{"compound": "KClF2", "space_group": "No. 194", "method": "DFT (PBEsol)", "elastic constant C11 [GPa]": 24.87, "elastic constant C12 [GPa]": 13.27, "elastic constant C13 [GPa]": 15.70, "elastic constant C33 [GPa]": 30.28, "elastic constant C44 [GPa]": -1.53}
{"compound": "Pb3HgSTe3", "space_group": "No. 160", "method": "DFT (PBEsol)", "remark": "doubtful: the cell is unstable against strain in DFT", "elastic constant C11 [GPa]": 63.34, "elastic constant C12 [GPa]": 51.34, "elastic constant C13 [GPa]": 41.09, "elastic constant C33 [GPa]": 65.56, "elastic constant C44 [GPa]": -11.30}
{"compound": "La3Sn2Ga", "space_group": "No. 164", "method": "DFT (PBEsol)", "remark": "doubtful: the cell is unstable against strain in DFT", "elastic constant C11 [GPa]": 61.50, "elastic constant C12 [GPa]": 59.80, "elastic constant C13 [GPa]": 44.51, "elastic constant C33 [GPa]": 85.84, "elastic constant C44 [GPa]": -9.92}
{"compound": "AuInPd", "space_group": "No. 166", "method": "DFT (PBEsol)", "remark": "doubtful: the cell is unstable against strain in DFT", "elastic constant C11 [GPa]": 102.4, "elastic constant C12 [GPa]": 163.6, "elastic constant C13 [GPa]": 97.52, "elastic constant C33 [GPa]": 157.6, "elastic constant C44 [GPa]": -34.56}
{"compound": "HgSnZn2Te4", "space_group": "No. 82", "method": "PET-OMAD-S (machine-learned potential)", "remark": "doubtful: the cell is unstable against strain in DFT", "elastic constant C11 [GPa]": 48.67, "elastic constant C12 [GPa]": 38.21, "elastic constant C13 [GPa]": 33.52, "elastic constant C33 [GPa]": 43.69, "elastic constant C44 [GPa]": -9.37}
{"compound": "Sr4NiAu", "space_group": "No. 123", "method": "MACE-MPA-0 (machine-learned potential)", "elastic constant C11 [GPa]": 35.95, "elastic constant C12 [GPa]": 28.92, "elastic constant C13 [GPa]": 6.20, "elastic constant C33 [GPa]": 56.47, "elastic constant C44 [GPa]": 0.20}
{"compound": "Hg2CdZnO4", "space_group": "I-42m", "method": "DFT (PBEsol)", "remark": "doubtful: the cell is unstable against strain in DFT", "elastic constant C11 [GPa]": 113.1, "elastic constant C12 [GPa]": 102.3, "elastic constant C13 [GPa]": 106.4, "elastic constant C33 [GPa]": 128.0, "elastic constant C44 [GPa]": -33.45}
{"compound": "LaAuZnAs2", "space_group": "No. 156", "method": "PET-OMat-S (machine-learned potential)", "remark": "doubtful: the cell is unstable against strain in DFT", "elastic constant C11 [GPa]": 121.2, "elastic constant C12 [GPa]": 42.12, "elastic constant C13 [GPa]": 26.37, "elastic constant C33 [GPa]": 91.09, "elastic constant C44 [GPa]": -4.73}
{"compound": "Ba2SrInC", "space_group": "P4/mmm", "method": "DFT (PBEsol)", "remark": "doubtful: the cell is unstable against strain in DFT", "elastic constant C11 [GPa]": 15.92, "elastic constant C12 [GPa]": 48.98, "elastic constant C13 [GPa]": 18.38, "elastic constant C33 [GPa]": 52.76, "elastic constant C44 [GPa]": 16.33}
{"compound": "Zn3Al", "space_group": "No. 139", "method": "PET-OMAD-S (machine-learned potential)", "elastic constant C11 [GPa]": 152.9, "elastic constant C12 [GPa]": 66.85, "elastic constant C13 [GPa]": 61.54, "elastic constant C33 [GPa]": 156.8, "elastic constant C44 [GPa]": -2.59}
{"compound": "YVS4", "space_group": "I41/a", "method": "PET-OMAD-S (machine-learned potential)", "elastic constant C11 [GPa]": 105.8, "elastic constant C12 [GPa]": 62.01, "elastic constant C13 [GPa]": 58.08, "elastic constant C33 [GPa]": 97.11, "elastic constant C44 [GPa]": 16.73}
{"compound": "LuOsH6", "space_group": "R-3m", "method": "MACE-MPA-0 (machine-learned potential)", "elastic constant C11 [GPa]": 68.06, "elastic constant C12 [GPa]": 161.3, "elastic constant C13 [GPa]": 51.34, "elastic constant C33 [GPa]": 136.9, "elastic constant C44 [GPa]": 2.27}
{"compound": "AuAgCl6", "space_group": "P312", "method": "SevenNet-0 (machine-learned potential)", "elastic constant C11 [GPa]": 17.25, "elastic constant C12 [GPa]": 16.77, "elastic constant C13 [GPa]": 13.27, "elastic constant C33 [GPa]": 35.32, "elastic constant C44 [GPa]": 5.07}
{"compound": "BaHfP2O8", "space_group": "No. 164", "method": "MACE-MPA-0 (machine-learned potential)", "elastic constant C11 [GPa]": 121.3, "elastic constant C12 [GPa]": 107.8, "elastic constant C13 [GPa]": 27.73, "elastic constant C33 [GPa]": 67.99, "elastic constant C44 [GPa]": 2.50}
{"compound": "TiRuRhGe", "space_group": "F-43m", "method": "DFT (PBEsol)", "remark": "doubtful: the cell is unstable against strain in DFT", "elastic constant C11 [GPa]": 138.9, "elastic constant C12 [GPa]": 278.5, "elastic constant C44 [GPa]": 83.74}
{"compound": "Cs2K2OCl2", "space_group": "No. 139", "method": "vdW-DF-C09", "elastic constant C11 [GPa]": 51.20, "elastic constant C12 [GPa]": 11.64, "elastic constant C13 [GPa]": 8.72, "elastic constant C33 [GPa]": 43.21, "elastic constant C44 [GPa]": -1.82}
{"compound": "HgTaPd", "space_group": "No. 129", "method": "HSE06 hybrid DFT", "remark": "doubtful: the cell is unstable against strain in DFT", "elastic constant C11 [GPa]": 179.6, "elastic constant C12 [GPa]": 105.2, "elastic constant C13 [GPa]": 45.10, "elastic constant C33 [GPa]": 83.02, "elastic constant C44 [GPa]": -15.00}
{"compound": "zircon-type calcium chromate", "system": "at a pressure of 10 GPa", "method": "DFT (PBEsol)", "elastic constant C11 [GPa]": 241.0, "elastic constant C12 [GPa]": 62.19, "elastic constant C13 [GPa]": 78.39, "elastic constant C33 [GPa]": 258.9, "elastic constant C44 [GPa]": 35.09}
{"compound": "CoPt", "space_group": "No. 129", "method": "SevenNet-0 (machine-learned potential)", "elastic constant C11 [GPa]": 309.0, "elastic constant C12 [GPa]": 85.32, "elastic constant C13 [GPa]": 151.7, "elastic constant C33 [GPa]": 194.4, "elastic constant C44 [GPa]": -11.49}
{"compound": "TaRu2Al", "space_group": "No. 119", "method": "DFT (PBEsol)", "remark": "doubtful: the cell is unstable against strain in DFT", "elastic constant C11 [GPa]": 261.1, "elastic constant C12 [GPa]": 324.1, "elastic constant C13 [GPa]": 161.1, "elastic constant C33 [GPa]": 374.9, "elastic constant C44 [GPa]": 94.36}
{"compound": "ZrAuAl", "space_group": "No. 216", "method": "EAM (force field)", "elastic constant C11 [GPa]": 74.92, "elastic constant C12 [GPa]": 74.06, "elastic constant C44 [GPa]": -3.65}
{"compound": "HfPdAgAl", "space_group": "No. 216", "method": "SevenNet-0 (machine-learned potential)", "elastic constant C11 [GPa]": 148.4, "elastic constant C12 [GPa]": 158.3, "elastic constant C44 [GPa]": 16.75}
{"compound": "Cs2AuF", "space_group": "No. 166", "method": "SevenNet-l3i5 (machine-learned potential)", "elastic constant C11 [GPa]": 13.84, "elastic constant C12 [GPa]": 15.22, "elastic constant C13 [GPa]": 8.91, "elastic constant C33 [GPa]": 20.51, "elastic constant C44 [GPa]": 3.93}
{"compound": "Rb2ScInBr6", "space_group": "No. 148", "method": "PET-OMAD-S (machine-learned potential)", "elastic constant C11 [GPa]": 27.09, "elastic constant C12 [GPa]": 17.27, "elastic constant C13 [GPa]": 10.65, "elastic constant C33 [GPa]": 14.41, "elastic constant C44 [GPa]": 2.40, "highest zone-centre vibration of the computed cell [cm⁻¹]": 222.0}